crystal & space group & functional & formation energy [eV atom⁻¹] \\
\hline
Ti$_{5}$Nb & Cmmm & PET-OMat-S (machine-learned potential) & 0.07 \\